Simulation summary

Compound, Space group, System, Method, Remark, Result
Cr4Al3, I4/mmm, -0.8% biaxial strain in the (001) plane, TASK, doubtful, electronic DOS in a window of about ±0.2 eV centered on the Fermi energy 0.350 states/eV per atom; near-E_F spin polarization 27.50 %; highest spin moment of any atom 3.091 μB
Pb₃Si₃N₈, #174, -, mBJ, -, theoretical VBM–CBM gap 1.09 eV
GaGe, #216, in the SnGe lattice, r2SCAN, -, "elastic stiffness coefficient c44 11.74 GPa; ν (Hill average) 0.300; speed of sound (longitudinal, polycrystalline) 2.569 km s⁻¹; shear sound speed (polycrystalline) 1.373 km s⁻¹; Debye temperature from elastic constants 149.1 K"
ScHfPt₄Si₂, #38, -, r2SCAN, -, ΔH_f -1.17 eV/atom
Ca₂AuP, #160, -, PBEsol, -, mean atomic volume 25.9 Å^3/atom
CeLi₂Au₃, #123, -, SevenNet-l3i5 (machine-learned potential), -, bulk modulus 60 GPa
Al₄Te₂SeS, #160, -, r2SCAN+D3(BJ), -, elastic stiffness coefficient c13 9.67 GPa; elastic stiffness coefficient c33 30.04 GPa; elastic stiffness coefficient c44 8.87 GPa; ν (Hill average) 0.241
NaMnBi, #129, -, HSE06, doubtful: it includes the strain energy of another functional's geometry, ΔH_f -0.28 eV/atom
Hf₃Nb₃Pt₂, #25, -, PET-OMat-S (machine-learned potential), -, "Voigt–Reuss–Hill shear modulus 68.63 GPa; VRH Young's modulus 181.2 GPa; ν (Hill average) 0.320; speed of sound (longitudinal, polycrystalline) 4.392 km s⁻¹; shear sound speed (polycrystalline) 2.260 km s⁻¹; Debye temperature from elastic constants 284.4 K"
ScGa₃Al₃N₇, #8, "ε_[010] = -3%, uniaxial", r2SCAN, -, directionally averaged hole effective mass (harmonic mean) 0.941 m_e; energy relative to the unstrained structure 10.03 meV atom⁻¹; axial stress under uniaxial loading (tensile positive) -9.363 GPa
ZnN6, C2, -1% biaxial strain in the (001) plane, HSE06, -, theoretical smallest valence-to-conduction band gap at the same k-point 5.141 eV; directionally averaged hole effective mass (harmonic mean) 1.768 m_e; energy relative to the unstrained structure 0.828 meV atom⁻¹; average in-plane stress (σ_xx + σ_yy)/2 (tensile > 0) -0.456 GPa
LiAg₂BiCl₆, #146, -, r2SCAN-L, -, theoretical smallest valence-to-conduction band gap at the same k-point 3.258 eV
CaSbAsO₆, #149, -, LMBJ, -, theoretical VBM–CBM gap 5.40 eV
MnPd₄Ni, #2, -, PBEsol, -, D_calc 10.88 g/cm³; mean NN distance 2.643 angstrom; length of lattice vector a 4.698 angstrom; cell length b 6.077 angstrom; c 6.563 angstrom; mean bond length between the Ni site and its 12 nearest neighbours 2.678 angstrom
Ga₄AlP₂As₃, #44, "biaxially strained by +2.4% in the (010) plane, cell otherwise fixed", r2SCAN, -, directionally averaged hole effective mass (harmonic mean) 0.181 m_e; 50th-percentile optical transition energy 4.469 eV; energy relative to the unstrained structure 14.10 meV atom⁻¹; average in-plane stress (σ_xx + σ_yy)/2 (tensile > 0) 4.235 GPa
Ni₄Pd₃, #139, -, r2SCAN, -, mean atomic volume 12.5 Å^3/atom